Simulation summary

Nb₇Ti₂O₉ (P4/mmm, no. 123) (gap: HSE06, wavelength: 310, period: 100, width: 30, height: 150) was studied in r²SCAN+U, with independent particles, where its thin-film refractive index (n) at λ = 310 nm equals 1.68 and its imaginary part of the film's refractive index at 310 nm equals 1.77.